beta-Nb2N; DFT (PBEsol); density of states N(E) averaged over approximately EF ± 0.2 eV 0.388 states/eV per atom